Calculated properties

MnPd₂Pb (#225) by LDA -> wavenumber of the lowest-lying optical phonon at the Brillouin zone centre (negative if imaginary) 101.3 cm⁻¹